Task: estimate the r2SCAN result for HgPb2Se6Sn3 (space group Cm).
Answer: Se-site bond length averaged over the 6 nearest neighbours 3.084 Å

Q: What does HSE06 give for Pb3CdSe4 (space group C2/m)?
A: The Se-site bond length averaged over the 6 nearest neighbours is 3.030 Å.

Q: What does PBEsol give for PdPt3Se4 (space group C2/m)?
A: The Se-site bond length averaged over the 6 nearest neighbours is 2.672 Å.

Task: estimate the PBEsol result for GeIn2Se4Sn (space group P2/m).
Answer: Se-site bond length averaged over the 6 nearest neighbours 2.895 Å

Q: What does r²SCAN+D3(BJ) give for S4SeZr (space group P2/m)?
A: The Se-site bond length averaged over the 6 nearest neighbours is 2.512 Å.